First-principles data

formula & space group & case & method & wire-grid extinction ratio at 279 nm [dB] & wire-grid transmittance at 279 nm [%] \\
\hline
MnFe$_3$O$_5$ & Cmcm & gap: HSE06, wavelength: 279, period: 113, width: 34, height: 169 & Meep, on r2SCAN+U with the gap of HSE06 & 22.7 & 50 \\